r2SCAN gives hexagonal MgPtIn in P6̄2m a closest Pt–In contact distance of 2.72 Å and a closest Mg–Pt contact distance of 2.91 Å.